| Formula | Symmetry | Case | Theory | Remark | ¹⁴N nuclear quadrupole coupling constant [MHz] | Spin density integrated over the atom's Voronoi cell [electrons] |
|---|---|---|---|---|---|---|
| wurtzite AlN | P63mc | Ge on Al's site next to interstitial H, charge +1, spin 1/2, about Cs symmetry, nucleus: N with 4 Al at 1.87 to 1.90 Å, 2.32 Å from the atom with the most spin | r²SCAN on HSE06 geometries | this charge is never the stable one | 0.07 | 0.057 |